Calculated properties

formula; symmetry; case; method; remark; surface energy [J/m²]; experiment
WC-type molybdenum phosphide; -; (112̄0)-oriented surface, film thickness 11.2 Å; LDA; doubtful: it includes the strain energy of another functional's geometry; 2.8; -
AlInPSb; No. 156; (112̄0)-oriented surface, film thickness 6.4 Å; PBE; -; 0.3; -
MoGeSi; No. 107; (1 1 0)-oriented surface, film thickness 11.4 Å; LDA; -; 2.3; -
B1 tantalum monocarbide; -; (1 1 0)-oriented surface, film thickness 15.7 Å; PBEsol; -; 3.6; TaC (phase not stated): mean surface energy 1.29 J/m² (1373 K)
Ti2CN; P-3m1; (10-10) surface, 7.8 Å film; r²SCAN; doubtful: it includes the strain energy of another functional's geometry; 2.6; -
ordered W₀.₈Mo₀.₂; No. 166; (0001)-oriented surface, film thickness 4.5 Å; r²SCAN; -; 3.7; -
TaWO₄; No. 113; (1 0 0)-oriented surface, film thickness 7.5 Å; SevenNet-l3i5 (machine-learned potential); -; 1.1; -
Zn₂Cd₂MgTe₅; No. 160; (112̄0)-oriented surface, film thickness 8.9 Å; PET-OMat-S+D3(BJ) (machine-learned potential); -; 0.4; -
zirconium orthosilicate (ZrSiO₄); No. 119; (1 0 0)-oriented surface, film thickness 3.8 Å; SevenNet-0 (machine-learned potential); -; 0.5; -
Ca2Sn; Pnma; (001) surface, 19.2 Å film; PBE; -; 1.0; -
Al₂NiPt; No. 139; (1 0 0)-oriented surface, film thickness 8.3 Å; LDA; doubtful: it includes the strain energy of another functional's geometry; 1.8; -
theta-Al2Cu; I4/mcm; (101) surface, 9.4 Å film; PBEsol; -; 1.3; -
SnGeSeTe; No. 160; (112̄0)-oriented surface, film thickness 6.3 Å; rev-vdW-DF2; -; 0.5; -
B1 sodium bromide; -; (1 1 0)-oriented surface, film thickness 12.5 Å; PBE; doubtful: it includes the strain energy of another functional's geometry; 0.2; NaBr (Fm-3m): surface energy 0.178 J/m² ((001) face, extrapolated to 0 K, cleavage or contact angle)
WN; P63mc; (10-10) surface, 10.0 Å film; LDA; -; 1.5; -
magnesium metasilicate ilmenite; -; (101̄1)-oriented surface, film thickness 15.6 Å; PBE; doubtful: it includes the strain energy of another functional's geometry; 1.6; -